Calculated properties

PBEsol gives the O interstitial solute at the 64° (8 -9 1 12)/(3 2 -5 -18) asymmetric GB in hcp-Ru (site no. 64 of 159 in order of increasing energy from a machine-learning potential, 0.8 solutes per nm²) (remark: not checked against measurements) a solute energy relative to that at its most favourable site in bulk Ru (negative values indicate a segregation tendency) of -1.49 eV.